Formula  Case  Functional  Remark  Shortest bond from adsorbate O to surface Sr [Å]  Shortest bond from adsorbate C to surface O [Å]  Largest Δr(C–O) upon adsorption [Å]  Largest C-C bond length change upon adsorption [Å]  Largest Δr(O–H) upon adsorption [Å]
acetylacetone (enol) adsorbed on hydroxylated tetragonal SrTiO3(001), SrO-ended, with 3.3 OH that bridge two Sr and 3.3 lattice OH per nm²  molecular adsorption, coverage 0.83 nm⁻²  r2SCAN+rVV10  the real surface's reconstruction is left out; the surface is metastable, as it has a lower form; at best metastable, as a reacted form is lower in r2SCAN+rVV10; a bond of the surface opens  2.44  1.41  0.142  0.133  -0.033